amorphous In-Ga oxide (In:Ga = 1:1), In atom (bonded to 5 O; 3.35 Å from the defect) at an O vacancy with one H 3.7 Å away (charge -1; as H on metal; the missing O was bonded to 1 In and 2 Ga; the metals nearest to the vacant site are In at 1.5 Å, In at 2.0 Å, In at 2.4 Å, In at 3.3 Å and Ga at 3.3 Å) | HSE06 on r2SCAN geometries (remark: such values missed their lab check, which had only other elements; a learned potential made the glass; it may ionize in a larger cell; metals trap two of the electrons, and in HSE06 such forms are almost never as stable as charge +1) | ¹¹⁵In NQCC (C_Q) -103 MHz
amorphous In-Ga mixed oxide with a molar In-to-Ga ratio of 2:1, In atom (neighbours O at 2.24, 2.24, 2.26, 2.28, 2.31 and 2.36 Å; H at 1.91 Å; nearest metal Ga at 3.33 Å; 1.91 Å from the defect) at an O vacancy holding one H (charge +1; as H on metal; the missing O was bonded to 4 In; nearest metals In at 2.0 Å, In at 2.3 Å, In at 2.4 Å, In at 2.5 Å and In at 3.3 Å) | HSE06 on r2SCAN geometries (remark: such values missed their lab check, which had only other elements; a learned potential made the glass; includes a lasting rearrangement of the glass; the sign means little, as η is near 1) | ¹¹⁵In NQCC (C_Q) -129 MHz | quadrupole asymmetry parameter η 0.91
In2O3 in the amorphous state, In atom (bonded to 6 O; 3.95 Å from the defect) at interstitial H (charge -1; as a hydroxyl; nearest metals In at 2.6 Å, In at 2.7 Å, In at 2.7 Å, In at 2.8 Å and In at 2.9 Å) | LAK on r2SCAN geometries (remark: such values missed their lab check, which had only other elements; a learned potential made the glass; it may ionize in a larger cell; metals trap two of the electrons, and in HSE06 such forms are almost never as stable as charge +1; includes a lasting rearrangement of the glass) | ¹¹⁵In NQCC (C_Q) -125 MHz
amorphous phase of In-Ga-Zn-O with 5:1:3 cation stoichiometry, In atom (bonded to 5 O; to 6 O without the defect; 3.72 Å from the defect) at interstitial H (charge -1; as a hydroxyl; nearest metals Zn at 2.3 Å, In at 2.6 Å, Ga at 2.8 Å, In at 2.9 Å and Zn at 3.0 Å) | LAK on r2SCAN geometries (remark: such values missed their lab check, which had only other elements; a learned potential made the glass; it may ionize in a larger cell; metals trap two of the electrons, and in HSE06 such forms are almost never as stable as charge +1) | ¹¹⁵In NQCC (C_Q) -280 MHz
amorphous In-Zn mixed oxide with a molar In-to-Zn ratio of 2:1, In atom (bonded to 5 O at 2.09 to 2.18 Å), defect-free, quenched sample 3 | HSE06 on r2SCAN geometries (remark: such values missed their lab check, which had only other elements; a learned potential made the glass) | ¹¹⁵In NQCC (C_Q) -153 MHz
low-density amorphous InGaZnO4 (5.24 g/cm³), In atom (bonded to 6 O; to 5 O without the defect; 2.60 Å from the defect) at interstitial H (charge +1; as a hydroxyl; nearest metals Ga at 2.4 Å, In at 2.6 Å, Zn at 2.7 Å, Ga at 2.9 Å and Zn at 3.4 Å) | LAK on r2SCAN geometries (remark: such values missed their lab check, which had only other elements; a learned potential made the glass; the sign means little, as η is near 1) | ¹¹⁵In NQCC (C_Q) 241 MHz
amorphous phase of In-Ga-Zn-O with 2:1:2 cation stoichiometry, In atom (with a share of the trapped electrons; neighbours O at 2.14, 2.15, 2.20 and 2.34 Å; nearest metal Ga at 2.69 Å; 1.87 Å from the defect) at an O vacancy with one H 3.2 Å away (charge -1; as H on metal; the missing O was bonded to 1 In, 1 Ga and 2 Zn; the metals nearest to the vacant site are Ga at 1.5 Å, In at 1.9 Å, Zn at 2.2 Å, In at 3.0 Å and In at 3.6 Å) | LAK on r2SCAN geometries (remark: such values missed their lab check, which had only other elements; a learned potential made the glass; metals trap two of the electrons, and in HSE06 such forms are almost never as stable as charge +1) | ¹¹⁵In NQCC (C_Q) -266 MHz | quadrupole asymmetry parameter η 0.65
amorphous In-Zn mixed oxide with a molar In-to-Zn ratio of 5:1, In atom (bonded to 5 O; to 6 O without the defect; 2.50 Å from the defect) at interstitial H (charge -1; as a hydroxyl; nearest metals In at 2.5 Å, In at 2.5 Å, In at 2.6 Å, In at 2.9 Å and In at 2.9 Å) | HSE06 on r2SCAN geometries (remark: such values missed their lab check, which had only other elements; a learned potential made the glass; the structure isn't a minimum in HSE06; it may ionize in a larger cell; metals trap two of the electrons, and in HSE06 such forms are almost never as stable as charge +1; includes a lasting rearrangement of the glass) | ¹¹⁵In NQCC (C_Q) -225 MHz
amorphous In-Ga-Zn oxide (In:Ga:Zn = 2:3:1), In atom (bonded to 5 O; to 4 O without the defect; 2.74 Å from the defect) at an O vacancy (charge +2; the missing O was bonded to 3 In; nearest metals In at 2.2 Å, In at 2.4 Å, In at 2.7 Å, Ga at 2.8 Å and Zn at 3.3 Å) | r2SCAN meta-GGA (remark: such values missed their lab check, which had only other elements; a learned potential made the glass) | ¹¹⁵In NQCC (C_Q) -263 MHz | quadrupole asymmetry parameter η 0.70
amorphous phase of In-Ga-Zn-O with 1:4:1 cation stoichiometry, In atom (bonded to 7 O; to 6 O without the defect; 2.78 Å from the defect) at interstitial H (charge +1; as a hydroxyl; nearest metals Zn at 2.4 Å, In at 2.7 Å, In at 2.8 Å, Zn at 2.9 Å and Ga at 3.2 Å) | LAK on r2SCAN geometries (remark: such values missed their lab check, which had only other elements; a learned potential made the glass) | ¹¹⁵In NQCC (C_Q) -306 MHz
amorphous In-Ga-Zn oxide (In:Ga:Zn = 2:1:1), In atom (bonded to 5 O; to 6 O without the defect; 3.51 Å from the defect) at an O vacancy holding one H (charge +1; as H on metal; the missing O was bonded to 3 In; nearest metals In at 1.9 Å, In at 2.1 Å, In at 2.3 Å, In at 3.1 Å and Ga at 3.3 Å) | LAK on r2SCAN geometries (remark: such values missed their lab check, which had only other elements; a learned potential made the glass; the sign means little, as η is near 1) | ¹¹⁵In NQCC (C_Q) 150 MHz
amorphous In-Zn mixed oxide with a molar In-to-Zn ratio of 1:3, In atom (bonded to 4 O; to 5 O without the defect; 2.60 Å from the defect) at an O vacancy (charge +2; the missing O was bonded to 1 In and 3 Zn; nearest metals Zn at 2.2 Å, Zn at 2.2 Å, In at 2.6 Å, Zn at 2.6 Å and Zn at 3.5 Å) | LAK on r2SCAN geometries (remark: such values missed their lab check, which had only other elements; a learned potential made the glass) | ¹¹⁵In NQCC (C_Q) -288 MHz
amorphous In-Ga mixed oxide with a molar In-to-Ga ratio of 3:1, In atom (bonded to 6 O at 2.07 to 2.35 Å), defect-free, quenched sample 5 | HSE06 on r2SCAN geometries (remark: such values missed their lab check, which had only other elements; a learned potential made the glass) | ¹¹⁵In NQCC (C_Q) -218 MHz
amorphous phase of In-Ga-Zn-O with 1:1:4 cation stoichiometry, In atom (bonded to 6 O; 2.70 Å from the defect) at an O vacancy holding two H (charge +2; as one H on metal and a hydroxyl; the missing O was bonded to 2 In and 2 Zn; nearest metals In at 1.9 Å, Zn at 2.1 Å, Zn at 2.2 Å, Ga at 3.1 Å and In at 3.2 Å) | r2SCAN meta-GGA (remark: such values missed their lab check, which had only other elements; a learned potential made the glass; the sign means little, as η is near 1) | ¹¹⁵In NQCC (C_Q) 228 MHz | quadrupole asymmetry parameter η 0.92
amorphous phase of In-Ga-Zn-O with 4:1:1 cation stoichiometry, In atom (bonded to 4 O at 2.01 to 2.10 Å), defect-free, quenched sample 7 | HSE06 on r2SCAN geometries (remark: such values missed their lab check, which had only other elements; a learned potential made the glass) | ¹¹⁵In NQCC (C_Q) 220 MHz
amorphous In-Zn mixed oxide with a molar In-to-Zn ratio of 1:1, In atom (bonded to 6 O; 2.50 Å from the defect) at an O vacancy with one H 4.1 Å away (charge -1; as H on metal; the missing O was bonded to 2 In and 2 Zn; the metals nearest to the vacant site are Zn at 1.6 Å, In at 1.8 Å, In at 2.5 Å, In at 3.1 Å and Zn at 3.3 Å) | LAK on r2SCAN geometries (remark: such values missed their lab check, which had only other elements; a learned potential made the glass; metals trap two of the electrons, and in HSE06 such forms are almost never as stable as charge +1) | ¹¹⁵In NQCC (C_Q) 114 MHz
amorphous In-Zn oxide (In:Zn = 1:5), In atom (bonded to 6 O at 2.09 to 2.31 Å), defect-free, quenched sample 5 | r2SCAN meta-GGA (remark: such values missed their lab check, which had only other elements; a learned potential made the glass) | ¹¹⁵In NQCC (C_Q) 192 MHz | quadrupole asymmetry parameter η 0.78
amorphous In-Ga mixed oxide with a molar In-to-Ga ratio of 1:2, In atom (bonded to 6 O; 3.26 Å from the defect) at interstitial H (charge -1; as a hydroxyl; nearest metals Ga at 2.5 Å, Ga at 2.6 Å, In at 2.7 Å, In at 3.2 Å and Ga at 3.2 Å) | LAK on r2SCAN geometries (remark: such values missed their lab check, which had only other elements; a learned potential made the glass; metals trap two of the electrons, and in HSE06 such forms are almost never as stable as charge +1) | ¹¹⁵In NQCC (C_Q) -101 MHz
amorphous In-Zn mixed oxide with a molar In-to-Zn ratio of 1:2, In atom (bonded to 6 O; 3.57 Å from the defect) at an O vacancy holding two H (charge +2; as one H on metal and a hydroxyl; the missing O was bonded to 2 In and 2 Zn; nearest metals Zn at 1.9 Å, In at 2.4 Å, Zn at 2.7 Å, In at 2.7 Å and Zn at 3.1 Å) | LAK on r2SCAN geometries (remark: such values missed their lab check, which had only other elements; a learned potential made the glass; the sign means little, as η is near 1) | ¹¹⁵In NQCC (C_Q) 161 MHz
amorphous In-Ga-Zn oxide (In:Ga:Zn = 10:1:1), In atom (bonded to 6 O; 3.68 Å from the defect) at an O vacancy holding one H (charge +1; as H on metal; the missing O was bonded to 1 In, 1 Ga and 1 Zn; nearest metals Ga at 1.8 Å, Zn at 2.0 Å, In at 2.2 Å, In at 3.3 Å and In at 3.7 Å) | HSE06 on r2SCAN geometries (remark: such values missed their lab check, which had only other elements; a learned potential made the glass; the structure isn't a minimum in HSE06) | ¹¹⁵In NQCC (C_Q) 285 MHz
amorphous phase of In-Ga-Zn-O with 1:2:1 cation stoichiometry, In atom (bonded to 6 O; 3.90 Å from the defect) at an O vacancy holding one H (charge +1; as H on metal; the missing O was bonded to 1 In and 2 Ga; nearest metals Ga at 1.8 Å, In at 2.3 Å, Zn at 2.8 Å, Zn at 2.8 Å and Zn at 3.1 Å) | HSE06 on r2SCAN geometries (remark: such values missed their lab check, which had only other elements; a learned potential made the glass) | ¹¹⁵In NQCC (C_Q) 155 MHz
amorphous phase of In-Ga-Zn-O with 3:1:2 cation stoichiometry, In atom (bonded to 5 O; 3.25 Å from the defect) at an O vacancy holding two H (charge +2; as one H on metal and a hydroxyl; the missing O was bonded to 1 In and 2 Zn; nearest metals Zn at 1.9 Å, Zn at 2.0 Å, In at 2.1 Å, In at 3.3 Å and Ga at 3.4 Å) | LAK on r2SCAN geometries (remark: such values missed their lab check, which had only other elements; a learned potential made the glass) | ¹¹⁵In NQCC (C_Q) -180 MHz
amorphous phase of In-Ga-Zn-O with 4:2:3 cation stoichiometry, In atom (with a share of the trapped electrons; neighbours O at 2.10, 2.22, 2.24, 2.37 and 2.45 Å; nearest metal In at 2.82 Å; 2.13 Å from the defect) at an O vacancy holding one H (charge -1; as H on metal; the missing O was bonded to 2 In and 2 Zn; nearest metals In at 1.7 Å, In at 2.1 Å, Zn at 2.3 Å, Zn at 2.3 Å and In at 3.2 Å) | r2SCAN meta-GGA (remark: such values missed their lab check, which had only other elements; a learned potential made the glass; metals trap two of the electrons, and in HSE06 such forms are almost never as stable as charge +1) | ¹¹⁵In NQCC (C_Q) -253 MHz | quadrupole asymmetry parameter η 0.77
amorphous phase of In-Ga-Zn-O with 3:2:1 cation stoichiometry, In atom (bonded to 5 O; 2.55 Å from the defect) at an O vacancy holding one H (charge +1; as H on metal; the missing O was bonded to 1 In and 2 Ga; nearest metals Ga at 1.7 Å, Ga at 2.1 Å, In at 2.5 Å, Ga at 3.0 Å and Zn at 3.6 Å) | LAK on r2SCAN geometries (remark: such values missed their lab check, which had only other elements; a learned potential made the glass) | ¹¹⁵In NQCC (C_Q) 134 MHz
amorphous In-Ga mixed oxide with a molar In-to-Ga ratio of 1:5, In atom (bonded to 5 O; 2.66 Å from the defect) at interstitial H (charge -1; as a hydroxyl; nearest metals Ga at 2.6 Å, In at 2.7 Å, Ga at 2.8 Å, Ga at 2.9 Å and Ga at 3.2 Å) | r2SCAN meta-GGA (remark: such values missed their lab check, which had only other elements; a learned potential made the glass; metals trap two of the electrons, and in HSE06 such forms are almost never as stable as charge +1; includes a lasting rearrangement of the glass) | ¹¹⁵In NQCC (C_Q) -335 MHz | quadrupole asymmetry parameter η 0.54
amorphous phase of In-Ga-Zn-O with 3:1:1 cation stoichiometry, In atom (bonded to 5 O; 3.73 Å from the defect) at an O vacancy (charge +2; the missing O was bonded to 4 In; nearest metals In at 2.2 Å, In at 2.5 Å, In at 2.6 Å, In at 2.7 Å and In at 3.1 Å) | HSE06 on r2SCAN geometries (remark: such values missed their lab check, which had only other elements; a learned potential made the glass) | ¹¹⁵In NQCC (C_Q) -238 MHz
amorphous phase of In-Ga-Zn-O with 2:1:3 cation stoichiometry, In atom (bonded to 6 O; to 5 O without the defect; 3.15 Å from the defect) at interstitial H (charge -1; as H on metal; nearest metals Ga at 1.6 Å, Zn at 1.9 Å, Zn at 3.1 Å, In at 3.2 Å and In at 3.3 Å) | r2SCAN meta-GGA (remark: such values missed their lab check, which had only other elements; a learned potential made the glass; usually not the lowest form at this charge; includes a lasting rearrangement of the glass) | ¹¹⁵In NQCC (C_Q) -416 MHz | quadrupole asymmetry parameter η 0.23